Calculated properties

| crystal | method | remark | result |
|---|---|---|---|
| one Mo atom on free-standing monolayer 1H-MoS2 with a vacancy of one Mo and three of its S neighbours (cut from the upper face) | r2SCAN+rVV10 | not checked against measurements; a lower path may be missing; leaving the opening costs more | barrier to pass through the sheet from where it lands (from above) 1.33 eV; barrier to pass through the sheet from where it lands (from below) 1.59 eV |
| V (single atom) / free-standing pristine hexagonal SiO2 bilayer | RPBE on r2SCAN+rVV10 geometries | not checked against measurements | barrier to pass through the sheet from where it lands 0.81 eV |
| single Li atom on freestanding pristine monolayer NbS2 in the 1H phase | rev-vdW-DF2 | not checked against measurements | barrier to pass through the sheet from where it lands 4.21 eV |
| isolated Al atom on suspended single-layer h-BN containing a V_B, strained 2% biaxially in tension | rev-vdW-DF2 on r2SCAN+rVV10 geometries | not checked against measurements; the saddle is unconfirmed; leaving the opening costs more | barrier to pass through the sheet from where it lands 0.01 eV |
| single In atom on free-standing ML 1T-HfSe2 with a top-bottom Se vacancy pair at the shortest possible separation | r2SCAN+rVV10 | not checked against measurements; may not be converged; the empty opening is metastable | barrier to pass through the sheet from where it lands 0.74 eV |
| one Cu atom on free-standing monolayer 1H-MoS2 with two neighbouring empty S columns | rev-vdW-DF2 on r2SCAN+rVV10 geometries | not checked against measurements; leaving the opening costs more | barrier to pass through the sheet from where it lands 1.72 eV |
| single V atom on freestanding 1H-MoSe2 monolayer with one Se vacancy in the top Se layer | r2SCAN+rVV10 | not checked against measurements; from below, a trap on the path costs more to leave | barrier to pass through the sheet from where it lands (from above) 2.63 eV; barrier to pass through the sheet from where it lands (from below) 0.73 eV |
| single Y atom on freestanding 1H-phase WS2 monolayer with two S vacancies on opposite faces at nearest sites | rev-vdW-DF2 on r2SCAN+rVV10 geometries | not checked against measurements | barrier to pass through the sheet from where it lands 5.78 eV |
| one Pd atom on suspended single-layer 1H-MoSe2 with a vacancy cluster of one Mo plus three nearest-neighbour Se atoms, cut from the top face | r2SCAN+rVV10 | not checked against measurements; leaving the opening costs more | barrier to pass through the sheet from where it lands (from above) 0.57 eV; barrier to pass through the sheet from where it lands (from below) 0.02 eV |
| one Ti atom on free-standing single-layer 1H-MoS2 with 3 vacant S columns around one ring | rev-vdW-DF2 on r2SCAN+rVV10 geometries | not checked against measurements; assumes that the spin changes freely; leaving the opening costs more | barrier to pass through the sheet from where it lands 1.76 eV |
| one Na atom on free-standing single-layer h-BN with a tetravacancy (one N and its three neighbours) having 6 H-terminated rim atoms, one H each | HSE06+rVV10 on r2SCAN+rVV10 geometries | not checked against measurements | barrier to pass through the sheet from where it lands 1.34 eV |
| Ni adatom on freestanding 1H-MoS2 (monolayer, ε = 4% biaxial tension) with one S vacancy on each side, nearest to each other | HSE06+rVV10 on r2SCAN+rVV10 geometries | not checked against measurements; assumes that the spin changes freely; leaving the opening costs more | barrier to pass through the sheet from where it lands 0.31 eV |
| one Ni atom on a free-standing 1H-MoTe2 sheet with an O impurity on one Te site of the upper surface | r2SCAN+rVV10 | not checked against measurements | barrier to pass through the sheet from where it lands (from above) 0.60 eV; barrier to pass through the sheet from where it lands (from below) 0.83 eV |
| W adatom on suspended graphene with a double vacancy in which 4 of the edge carbons are substituted by N | RPBE on r2SCAN+rVV10 geometries | not checked against measurements; leaving the opening costs more | barrier to pass through the sheet from where it lands 0.67 eV |
| one Cu adatom on free-standing graphene with a H-saturated four-atom hole (one C and its three neighbours removed), one H per each of 6 edge atoms | r2SCAN+rVV10 | not checked against measurements | barrier to pass through the sheet from where it lands 0.99 eV |
| single rhenium adatom on suspended monolayer GaS without defects | HSE06+rVV10 on r2SCAN+rVV10 geometries | not checked against measurements; may not be converged; a trap on the path costs more to leave; the highest hop lies on one face, not in the crossing | barrier to pass through the sheet from where it lands 0.05 eV |
| pristine monolayer hexagonal BN (h-BN), free-standing, with a single chromium atom on it | r2SCAN+rVV10 | not checked against measurements; assumes that the spin changes freely | barrier to pass through the sheet from where it lands 6.04 eV |
| one Ru atom on free-standing single-layer h-BN with a tetravacancy (one N and its three neighbours) having 6 H-terminated rim atoms, one H each | r2SCAN+rVV10 | not checked against measurements; assumes that the spin changes freely | barrier to pass through the sheet from where it lands 0.85 eV |
| one Nb atom on free-standing pristine monolayer 1H-TaS2 | rev-vdW-DF2 | not checked against measurements | barrier to pass through the sheet from where it lands 2.93 eV |
| one Au atom on free-standing pristine graphene | r2SCAN+rVV10 | not checked against measurements | barrier to pass through the sheet from where it lands 10.53 eV |
| Sc (single atom) / free-standing pristine 1L 1T-PtSe2 | r2SCAN+rVV10 | not checked against measurements; may not be converged; a trap on the path costs more to leave | barrier to pass through the sheet from where it lands 0.30 eV |
| one indium atom on a suspended hexagonal BN single layer containing a double vacancy | r2SCAN+rVV10 | not checked against measurements; leaving the opening costs more | barrier to pass through the sheet from where it lands 0.43 eV |
| one Fe atom on a free-standing 1H-MoSe2 monolayer with an Se tetravacancy, two adjacent sites vacant in both the top and bottom faces | HSE06+rVV10 on r2SCAN+rVV10 geometries | not checked against measurements; leaving the opening costs more | barrier to pass through the sheet from where it lands 0.25 eV; barrier to pass through the sheet from its deepest site 0.49 eV |
| one Sb atom on free-standing graphene with a divacancy whose 4 rim atoms each carry one H | HSE06+rVV10 on r2SCAN+rVV10 geometries | not checked against measurements | barrier to pass through the sheet from where it lands 2.64 eV |
| single Cr atom on freestanding 1H-phase MoSe2 monolayer with two Se vacancies on opposite faces at nearest sites | r2SCAN+rVV10 | not checked against measurements; assumes that the spin changes freely | barrier to pass through the sheet from where it lands 2.39 eV |
| one Pb atom on free-standing monolayer h-BN with a single N vacancy | RPBE on r2SCAN+rVV10 geometries | not checked against measurements | barrier to pass through the sheet from where it lands (from above) 6.41 eV; barrier to pass through the sheet from where it lands (from below) 6.41 eV |
| lone Cu adatom on a suspended 1T-PtSe2 sheet, one layer thick, with a single Pt vacancy | r2SCAN+rVV10 | not checked against measurements; may not be converged; a trap on the path costs more to leave; from below, a trap on the path costs more to leave; leaving the opening costs more; this method shows no barrier at that structure | barrier to pass through the sheet from where it lands (from above) -0.11 eV |
| one S atom on free-standing monolayer h-BN with a divacancy | r2SCAN+rVV10 | r2SCAN+rVV10 missed the one such barrier measured; bonds of the sheet break open; the top is no saddle, but the path's highest minimum; only between two bound sites, not for getting free; leaving the opening costs more | barrier to pass through the sheet from where it lands 0.00 eV |
| single Se atom on free-standing nanoporous graphene (one hexagon of six C atoms removed, 6 pore-edge atoms substituted by N) | r2SCAN+rVV10 | r2SCAN+rVV10 missed the one such barrier measured; the atom falls into the opening, which then holds it | barrier to pass through the sheet from where it lands 0.00 eV |
| one Au atom adsorbed on 2% biaxially tensile-strained free-standing pristine monolayer 1H-WSe2 | RPBE on r2SCAN+rVV10 geometries | not checked against measurements | barrier to pass through the sheet from where it lands 3.84 eV |
| one Pd atom on free-standing pristine monolayer 1H-WSe2 | r2SCAN+rVV10 | not checked against measurements | barrier to pass through the sheet from where it lands 3.80 eV |
| single Au atom on freestanding 1H-phase MoTe2 monolayer with two Te vacancies on opposite faces at nearest sites | HSE06+rVV10 on r2SCAN+rVV10 geometries | not checked against measurements; leaving the opening costs more | barrier to pass through the sheet from where it lands 0.44 eV; barrier to pass through the sheet from its deepest site 0.69 eV |